DFT results

Calculations on the (11$\bar{2}$0) Li$_{2}$F surface (P$\bar{3}$m1, trigonal) (t$_{film}$ = 4.3 Å) with DFT-PBE yield a mean distance to the nearest neighbour of 1.841 Å, a distance between the film's outermost nuclei of 2.858 Å and a shortest distance between two atoms of 1.819 Å.

Calculations on Cs$_{3}$SbAsI$_{9}$ (P3m1, trigonal) with PET-OMat-S (machine-learned potential) yield a bulk modulus of 8 GPa.

With DFT-HSE06, we obtain for a neutral sulfur interstitial in Cd$_{4}$Hg$_{2}$S$_{5}$Te (P1, triclinic) (24-atom simulation cell) a calculated widest gap near the Fermi level of 1.131 eV and a calculated gap between filled and empty levels of 1.131 eV.

With PBE+U, we obtain for NiSb2O4 (P42/mbc) (remark: not the ground state) a largest spin moment on one atom of 1.765 μB.